Simulation summary

crystal & space group & functional & remark & result \\
\hline
Zr3Te4 & C2/m & r²SCAN+rVV10 & - & permittivity at 633 nm (ε1) 6.9; permittivity at 633 nm (ε2) 7.0 \\
MgZn2Al & Cmcm & r2SCAN & - & electrons per atom (filled shells, Zn 3d) 10; band centre from the Fermi level (filled shells, Zn 3d) -7.74 eV; electrons per atom (filled shells, Al 3p) 3.6; band centre from the Fermi level (filled shells, Al 3p) -3.23 eV \\
Mn4Al11 & P-1 & r2SCAN & metallic, and in good metals electrons carry most of the heat & bulk over shear modulus 1.17; longitudinal sound speed 7.01 km/s; transverse sound speed 4.43 km/s; mean sound speed 4.87 km/s; Debye temperature 599 K; minimum lattice thermal conductivity 1.5 W/(m K) \\
La3Ir2 & R-3 & r2SCAN & - & plasma frequency 2.08 eV; rms Fermi velocity 2.32 ×10⁵ m/s; resistivity times mean free path 29.1 ×10⁻¹⁶ Ω m²; lowest plasma frequency 2.05 eV; highest plasma frequency 2.10 eV; resistivity times mean free path along best axis 28.7 ×10⁻¹⁶ Ω m² \\